Computed values

Crystal	Case	Theory	Ionization potential [eV]
InGa<sub>2</sub>Te<sub>3</sub>	neutral Te vacancy defect (Vac<sub>Te</sub>) (site 6 of 6) in a sheet, 36-atom supercell	HSE03	5.38